DFT results

Task: estimate the r2SCAN+rVV10 result for orthorhombic KCu<sub>2</sub>F<sub>6</sub> (Ima2).
Answer: ρ<sub>calc</sub> 3.64 g/cm3, cohesive energy 3.72 eV per atom and density of states at the Fermi energy 0.131 per eV per atom

Q: What does r2SCAN+rVV10 give for rhombohedral TlNiCl<sub>3</sub> (R-3m)?
A: The G-modulus is 16.9 GPa and the E is 43 GPa.

Task: estimate the RPBE result for Pb2S3 (Pnma) (compare: mixture).
Answer: V<sub>0</sub> (RPBE) 32.36 Å³/atom and formation energy computed using the RPBE functional -0.168 eV per atom

Task: estimate the DFT (r2SCAN) result for Tl2AgGaF6 (R-3).
Answer: volume 15.9 Å³/atom

Q: What does r2SCAN+rVV10 give for rhombohedral KCa(OH)<sub>3</sub> (R3c)?
A: The total magnetic moment per atom is 0.00 Bohr magnetons per atom.

Q: What does DFT-PBE give for Cs2Cd3Se4 (Ibam)?
A: The ΔH<sub>f</sub> is -0.89 eV per atom.

Q: What does DFT (r2SCAN) give for cubic AgHTe (P2<sub>1</sub>3)?
A: The ΔH<sub>f</sub> is 0.08 eV per atom.

Task: estimate the r2SCAN+rVV10 result for Zr2NS (P-3m1) (remark: the magnetic order is undecided).
Answer: total magnetic moment per atom 0.06 Bohr magnetons per atom

Task: estimate the DFT (r2SCAN) result for tetragonal YSc<sub>2</sub>H<sub>6</sub> (I4/mmm).
Answer: ρ<sub>calc</sub> 3.45 g/cm3, energy relative to competing phases 17 meV/atom, cohesive energy 3.66 eV per atom and density of states at the Fermi energy 0.23 per eV per atom

Q: What does r2SCAN+U give for CuCoF3 (R-3c)?
A: The ρ<sub>calc</sub> is 5.18 g/cm3 and the energy relative to competing phases is 177 meV/atom.

Q: What does DFT-PBE give for tetragonal Ru<sub>2</sub>TaSi (I4/mmm)?
A: The volume is 14.4 Å³/atom.

Task: estimate the hybrid DFT (HSE06) result for rhombohedral AgAu<sub>3</sub>S<sub>2</sub> (R-3m).
Answer: calculated E<sub>gap</sub> 2.45 eV

Q: What does DFT (r2SCAN) give for CaCr2S4 (Fd-3m)?
A: The ρ<sub>calc</sub> is 3.09 g/cm3, the energy relative to competing phases is 117 meV/atom and the cohesive energy is 4.31 eV per atom.

Q: What does DFT (r2SCAN) give for tetragonal TlAl<sub>2</sub>PS<sub>6</sub> (I422)?
A: The volume is 27.4 Å³/atom.

Task: estimate the r2SCAN+U result for NaFe5O8 (P4332) (remark: the magnetic order is undecided).
Answer: maximum local moment m<sub>max</sub> 3.92 Bohr magnetons, saturation magnetization 0.39 T and ferromagnetic stabilization energy relative to the lowest competing magnetic order -263 meV per magnetic atom

Task: estimate the hybrid DFT (HSE06) result for monoclinic Zr<sub>2</sub>TiCl<sub>6</sub> (Cm).
Answer: calculated minimum direct band gap 1.73 eV